DFT results

Calculations on Al1 Ga1 O6 Sc2 (space group R3) with DFT (PBE) yield an energy relative to the composition-weighted average of Ga3AlO6 and Sc3AlO6 in their R3 forms of 9.969 meV/atom.
Calculations on a (110)-oriented film of Fe1 Ni1 (~9 Å thick ({100} of the parent cubic lattice), outermost Fe replaced by Ru) with PW91 (remark: doubtful) yield a density of electronic states g(E) within roughly 0.2 eV on either side of the Fermi level of 1.132 states/eV per atom and an electron spin polarization in an energy window around EF of -15.02 %.
Calculations on beta-molybdenum diboride(11-20) (space group R-3m) (film thickness 4.5 Å) with DFT (PBEsol) yield a vacuum work function of 4.87 eV.
Calculations on CdPd5Au3In3Sn3 (space group P31m) (far pair) with LAK yield a density of electronic states g(E) within roughly 0.4 eV on either side of the Fermi level of 0.320 states/eV per atom.
With DFT (PBE), we obtain for V_{Au}[0] in Au2 Mn1 (space group I4/mmm) (27 atoms per supercell) an average nearest-neighbor outward relaxation at the defect site of -0.066 Å and a largest displacement of a host atom of 0.150 Å.
Calculations on a neutral N vacancy in NaNCO (space group R3m) (32-atom cell) with rSCAN yield a calculated maximum bandgap in the neighbourhood of the Fermi energy of 4.395 eV and a calculated E_gap (HOMO-LUMO) of 0.000 eV.
Calculations on a sheet of Sb4SeTe5 (space group P2/m) (3 layers) with PBE+D3(BJ) (remark: doubtful) yield an energy of cleavage of 0.42 J m-2.
With DFT (PBEsol), we obtain for Heusler MnRh2Ge (space group Fm-3m) a density of electronic states g(E) within roughly 0.2 eV on either side of the Fermi level of 0.516 states/eV per atom, a Fermi velocity averaged over the Fermi surface of 3.825 10⁵ m/s, an electron spin polarization in an energy window around EF of 6.10 % and a largest atomic spin magnetic moment of 3.632 Bohr magnetons.
With DFT (PBEsol), we obtain for V_{Si}[0] (next to 3 Si and 1 Sn) in Ge2 Si3 Sn1 (space group P3m1) (24 atoms per supercell) an average nearest-neighbor outward relaxation at the defect site of -0.502 Å and a largest displacement of a host atom of 2.015 Å.
With rev-vdW-DF2, we obtain for a sheet of WMoO6 (space group Pmn21) (1 layer) a CBM effective mass of 0.50 m0.
Calculations on Cd1 Ge1 Sr1 Te4(1 0 0) (space group P-42m) (film thickness 4.2 Å) with DFT (PBE) yield an average nearest-neighbor distance ⟨dNN⟩ of 2.775 Å, a z_max − z_min of the slab's atomic positions of 2.887 Å and a shortest interatomic distance of 2.632 Å.
With DFT (PBEsol), we obtain for a (10-11)-oriented film of Te (tellurium) (t ≈ 10 Å, outermost Te atoms replaced with Se) an electron affinity (EA) of 4.78 eV.
With MACE-MPA-0 (machine-learned potential), we obtain for a neutral In-on-Ga antisite in InGaN2 (space group P-4m2) (32-atom cell, from the pure elements) an E_f of 1.11 eV.
With r2SCAN meta-GGA, we obtain for ordered Sn0.5Si0.5O2(1 1 0) (space group C2221) (film thickness 5.1 Å) an E_surf of 0.46 J m-2.
With DFT (PBEsol), we obtain for Zn_{Ge}[0] in Ge1 O6 Sn1 Zn2 (space group R3) (40 atoms per supercell) an average nearest-neighbor outward relaxation at the defect site of 0.113 Å and a largest displacement of a host atom of 0.179 Å.
Calculations on Hg_{In} (site 6 of 6) in In6 P5 Sb1 (space group Pm) (1/12 substitution) with PET-MAD-S 1.6 (machine-learned potential) yield a substitutional energy of 1.20 eV.
Calculations on Al1 As3 In2(11-20) (space group P3m1) (film thickness 4.3 Å) with HSE06 hybrid DFT yield a calculated minimum direct energy gap of 2.441 eV.
Calculations on Hf_{i}[0] in Hf1 N2 Ta2 Zr1 (space group P4mm) (24 atoms per supercell) with DFT (PBEsol) yield a largest displacement of a host atom of 2.408 Å.
Calculations on Co1 Fe1 Ni1 (space group P3m1) with DFT (PBEsol) yield a mean atomic volume of 10.6 Å³ per atom.
Calculations on a (10-10) film of Ta2C (about 11 Å thick) with DFT (PBEsol) yield a vacuum work function of 3.70 eV.
With PBE+D3(BJ), we obtain for Cl_{Br}[0] in Br1 Cl1 V1 (space group Cm) (36 atoms per supercell) an average nearest-neighbor outward relaxation at the defect site of -0.017 Å and a largest displacement of a host atom of 0.033 Å.
With DFT (PBE), we obtain for V_{Ag}[0] (site 2 of 3) in Ag7 Cu1 O4 (space group R-3m) (pure-element reservoirs, 24-atom supercell) an E_f of 0.65 eV.
With r2SCAN meta-GGA, we obtain for O4 Ti1 V1(1 0 0) (space group Pmn21) (film thickness 7.3 Å) an electron affinity (EA) of 4.34 eV.
Calculations on a sheet of orthorhombic GeS (space group Pnma) (3 layers) with rVV10 yield an energy of cleavage of 0.53 J m-2.